LDA predicts that neutral interstitial N (N_i) in simple cubic Ge in No. 221 (32-atom cell) has a DOS near EF (about ±0.4 eV) of 0.458 states/eV per atom.

PBE gives the (010) face of γ-O2Te (7.7 Å film) a mean distance to the closest neighbouring atom of 1.885 angstrom, a film thickness (nucleus to nucleus) of 6.832 angstrom and a minimum nearest-neighbour distance of 1.813 angstrom.

LDA gives Al2PtTh in No. 63 (remark: doubtful: it includes the strain energy of another functional's geometry) a formation energy from the elements of -0.8 eV per atom.

PBEsol gives a neutral C vacancy (VC) (site 2 of 3) in C7Si in No. 111 (under -1% of biaxial strain in the (001) plane, 32-atom cell) a computed largest Eg near the Fermi energy of 0.957 eV and a computed E_gap (HOMO-LUMO) of 0.696 eV.